Calculations on SrYb3O4 in Pm-3m with r2SCAN yield a volume of 14.5 Å³/atom.
With r2SCAN, we obtain for CoAg<sub>8</sub>O in P4/nmm a volume of 15.8 Å³/atom.